DFT results

clean TiN(100) versus amorphous SiO2 with a surface OH density of 4.1 per nm², initial uptake of HfCl4 after the inhibitor pyridine (100 Pa; a layer with a one-molecule gap in each cell wherever it stays), 10 Pa precursor partial pressure by transition-state theory on optB88-vdW//r2SCAN+rVV10 (no better than guessing on published processes) (remark: r2SCAN+rVV10 missed its lab check on sticking probabilities; first steps on ideal surfaces, not a film's selectivity; one patch of a glass that a learned potential made; the limits are for a further step that takes 1 s or no time; the slab has a lower form; this approach missed its lab check on selectivity; uptake on TiN(100) may be too high) -> lower end of the estimated range of log10 of the TiN(100) versus SiO2 uptake-rate ratio at 150 °C -9.4, lower end of the estimated range of log10 of the TiN(100) versus SiO2 uptake-rate ratio at 250 °C -10.8, lower end of the estimated range of log10 of the TiN(100) versus SiO2 uptake-rate ratio at 350 °C -11.8, upper limit of the base-10 logarithm of the uptake rate on TiN(100) relative to SiO2 at 150 °C -4.1, upper limit of the base-10 logarithm of the uptake rate on TiN(100) relative to SiO2 at 250 °C -4.3, upper limit of the base-10 logarithm of the uptake rate on TiN(100) relative to SiO2 at 350 °C -4.3